Calculated properties

When GeCl4 + AlI3 → GeCl3I + AlClI2 (gas-phase ligand exchange) is calculated with transition-state theory with Eckart tunneling on ωB97M-V//ωB97X-D3(BJ) (remark: not checked against measurements), the log10 of the reaction probability per collision (100 °C, high-pressure limit) is -10.8, the log10 of the reaction probability per collision (200 °C, high-pressure limit) is -9.7, the log10 of the reaction probability per collision (300 °C, high-pressure limit) is -9.0 and the log10 of the reaction probability per collision (400 °C, high-pressure limit) is -8.5.

We ran rev-vdW-DF2//r²SCAN+rVV10 on AlEt3 adsorbed on dried amorphous SiO2, with strained, exposed Si and 1.4 free OH per nm² (molecularly adsorbed at 0.69 per nm²) (remark: the same calculation in r2SCAN+rVV10 missed its lab check; one small patch, and a learned potential made the glass; counts from the monomer, though the vapour can be largely dimers; the surface is metastable, as it has a lower form; at best metastable, as a reacted form is lower in r2SCAN+rVV10) and found that its adsorption energy (negative if bound) is -1.04 eV.

When the reaction Ru(CH2CHCHCH2)(CO)3(g) + 4 HCOOH(g) → Ru(s) + 11 CO(g) + 7 H2(g) is calculated with ωB97M(2) with measured sublimation enthalpies (remark: the same calculation in ωB97M-V missed its lab check), the reaction enthalpy at 298 K is 7.69 eV.

When silicon (space group Fd-3m) substitutionally doped with bismuth to 3.9×10²⁰ atoms/cm³ (0.781 atomic percent) (periodic dopants in charge state q = 0, undoped lattice parameters from r2SCAN, w/o SOC) is calculated with r2SCAN (remark: the same calculation in HSE06 missed its lab check), the Fermi level above the valence band edge is 0.904 eV, the optical effective mass of the electrons is 0.340 m_e and the unscreened plasma energy is 1.25 eV.

We ran r²SCAN-D4//ωB97X-D3(BJ) on gaseous Ni(OH)2 (name: dihydroxonickel) (remark: the singlet is spin-contaminated, so the true gap is probably about twice this) and found that its electronic energy of the singlet relative to the triplet is 0.47 eV.

We ran binary-encounter-Bethe (BEB) theory on Hartree-Fock orbitals with an ωB97M-V threshold on gaseous OtBu (name: tert-butoxyl radical) (remark: not checked against measurements) and found that its electron energy at the peak of the ionization cross section is 82 eV.

We ran HSE06 on a carbon divacancy (Va_C–Va_C) in 4H-carborundum (4H polytype, charge +1, spin 1/2, on the hexagonal site of C and the quasi-cubic site of C, about Cs symmetry, nucleus: C with 4 Si at 1.87 to 1.90 Å, 1.88 Å from the atom with the most spin, mean of 2 alike) and found that its isotropic ¹³C hyperfine coupling a is 6.49 MHz, its axial ¹³C hyperfine coupling b (A∥ = a + 2b) is 1.93 MHz, its net spin on the atom (in its Voronoi cell) is 0.018 electrons, its net s spin on the atom (in its PAW sphere) is 0.001 electrons and its net p spin on the atom (in its PAW sphere) is 0.008 electrons.

We ran HSE06 on Os on Zr's site in monoclinic ZrO2 in P21/c (net spin 1 μB at charge +3 and 2 μB at charge +2) (remark: such energies were too low in their lab check) and found that its vertical emission energy if radiative (electron capture at charge +3) is 3.70 eV.

When the unimolecular decomposition of AlF3(CO)(g) to AlF2(CO)(g) and F(g) is calculated with ωB97M-V//ωB97X-D3(BJ) (remark: not checked against measurements), the bond dissociation energy at 0 K is 6.89 eV.

When the band of the Al-N stretch of NH2 bonded to Al (mixed with the motion of the slab's own bonds; one mode per cell) at the reacting site after the step N-H* + SiMe3(NMe2) → N-SiMe3* + HNMe2 on AlN(10-10), with one NH2 on each top Al and one H on each top N (0.9 nm² cell) is calculated with r²SCAN+rVV10 (remark: the product may have lower forms), the mean length of the stretching bonds is 1.827 Å, the Cartesian force constant between the bond's two atoms (along the bond) is 15.5 eV/Å² and the share of the named motion in the band is 71 %.

We ran LC-ωPBE-D3(BJ)/SMD//B3LYP-D4 on HF-facilitated water attack on cluster-modeled SiO2 (Si(OH)3-OSi(OH)3) with Si-O bond rupture in an aqueous medium (associative pathway, 3 additional explicit waters, etchant concentration 1 mol/L) (remark: this method missed its lab check; the change with temperature is unreliable) and found that its log10 of the Eyring rate per bond in s⁻¹ (80 °C, 1 mol/L of etchant) is -2.1.

We ran rev-vdW-DF2 on the reaction hfac* → CHC(CF3)O* + CF3CO* on Rh(111) (hfac: hexafluoroacetylacetonate) and found that its C-C distance in the transition state (breaking bond) is 1.93 Å, its magnitude of the transition state's imaginary frequency (rigid slab) is 367 cm-1, its net Bader charge on the adsorbate in the transition state is -1.00 e and its zero-point correction to the forward barrier is -0.07 eV.

When the gas-phase dissociative electron attachment e⁻ + Si(vinyl)2 → Si(vinyl)⁻ + C2H3 is calculated with PBE0-D3(BJ)//ωB97X-D3(BJ) (remark: not checked against measurements), the thermochemical threshold energy at 0 K is 2.32 eV.

We ran HSE06+rVV10 on r²SCAN+rVV10 geometries on one Pd atom on free-standing monolayer h-BN with a single B vacancy, at 2% biaxial tension (remark: not checked against measurements; leaving the opening costs more) and found that its barrier to pass through the sheet from where it lands is 1.37 eV.

We ran ωB97M-V//PBE0-D3(BJ) on the gas-phase reaction Ga(OH)2 → Ga(OH) + OH (remark: not checked against measurements) and found that its bond dissociation enthalpy at 298 K is 203.9 kJ/mol, its Gibbs energy of reaction at 298 K and 1 bar is 163 kJ/mol, its Gibbs energy of reaction at 500 K and 1 bar is 134 kJ/mol and its Gibbs energy of reaction at 700 K and 1 bar is 107 kJ/mol.

We ran PBEsol (partly with r²SCAN force constants) + T-matrix and Boltzmann transport on O in an interstitial position (O_i) in aluminium arsenide (AlAs) (charge state -2, free-carrier scattering neglected, defect concentration 1 × 10²⁰ cm⁻³, T = 300 K, RTA) (remark: the same calculation in r2SCAN missed its lab check on dopants that give free carriers; the defect's scattering is probably a little low) and found that its phonon frequency (below which 50% of the heat is carried) is 1.4 THz and its phonon mean free path (below which 50% of the heat is carried) is 450 nm.

We ran r²SCAN ΔSCF on an In atom (with a share of the trapped electrons; neighbours O at 2.14, 2.21, 2.23 and 2.29 Å; nearest metal Zn at 2.57 Å; 1.68 Å from the defect) at an O vacancy (charge 0; the missing O was bonded to 3 In and 1 Zn; nearest metals In at 1.7 Å, Zn at 2.0 Å, In at 2.5 Å, In at 2.9 Å and In at 2.9 Å) in amorphous InGaZnO4 of low density (5.53 g/cm³) (remark: not checked against measurements; a learned potential made the glass) and found that its core-level In 3d binding-energy shift (relative to its element's mean in the defect-free film) is -0.62 eV.

When the gas-phase reaction SiH2(NEt2)2 + H2O → SiH2(NEt2)(OH) + HNEt2 is calculated with r²SCAN-D4//PBE0-D3(BJ) (remark: not checked against measurements; the barrier from the reactants' complex may be much higher), the activation enthalpy at 298 K (one step, from separated reactants) is 47.8 kJ/mol.

When a C atom (in C2H6N; bonded to 3 H and N; C-N 1.47 Å) of reacted Ta(NMe2)5 (split into C8H24N4Ta (on Mo and O) and C2H6N (on Mo)) on (110) surface of molybdenum with a 2×1 superstructure of oxygen in threefold hollows at half-monolayer coverage (at a coverage of 0.89/nm²) is calculated with r²SCAN+rVV10 (remark: other products may be lower), the shortest bond length C-H is 1.09 Å, the longest bond length C-H is 1.10 Å and the height above the adsorbate-free surface's top heavy atom is 1.8 Å.

When monoclinic P21/c ZrO2 with 6.25% cation-site Al doping and 1.56% of O sites vacant for charge compensation (coherent with the (001) plane of the polar phase at -1% biaxial strain, in its own most stable orientation, one SQS supercell (Zr30Al2O63)) is calculated with HSE06 on r²SCAN+rVV10 geometries (remark: not checked against measurements), the calculated band gap (counting any defect levels) is 5.21 eV.

When Si-C bond breaking by aqueous F⁻ etchant on SiC or SiCO (both represented by the Si(CH2SiH3)2(OH)-CH2SiH3 cluster) (microsolvated by 3 extra waters, 1 mol/L etchant, direct reaction without forming an adduct, not the most favorable path found) is calculated with ωB97M-V/C-PCM//B3LYP-D4 (remark: this method missed its lab check), the Gibbs energy barrier at 25 °C (largest rise from the reactants or any minimum reached first) is 143.5 kJ/mol.

We ran r²SCAN-D4/SMD//B3LYP-D4 with no outer waters and a literature proton hydration energy on the aqueous half-reaction [VOF4(H2O)]⁻ + e⁻ ⇌ [VOF4]²⁻ + H2O (remark: the same calculation in ωB97M-V/SMD missed its lab check; the method's mean absolute error on like measurements is 0.26 V) and found that its standard reduction potential vs SHE is -0.11 V.

We ran binary-encounter-Bethe (BEB) theory on Hartree-Fock orbitals with an ωB97M-V threshold on gaseous SbF3 (name: antimony trifluoride) (remark: not checked against measurements) and found that its electron-impact ionization rate coefficient (Maxwellian electrons, kT = 2 eV) is 2.8e-17 m³/s, its electron-impact ionization rate coefficient (Maxwellian electrons, kT = 3 eV) is 3.5e-16 m³/s, its electron-impact ionization rate coefficient (Maxwellian electrons, kT = 5 eV) is 3.5e-15 m³/s and its electron-impact ionization rate coefficient (Maxwellian electrons, kT = 10 eV) is 2.6e-14 m³/s.

We ran optB88-vdW//rev-vdW-DF2 on COH* → CO* + H* on the Si-terminated (10-11) surface of hexagonal MoSi2 (remark: not checked against measurements) and found that its reaction energy (each species adsorbed separately) is -1.00 eV.